Calculated properties

Formula  Space group  System  Functional  Net magnetic moment [μB/atom]
MnFePtNi3  P4mm  (110) facet, 7.4 Å thick  vdW-DF-cx  1.41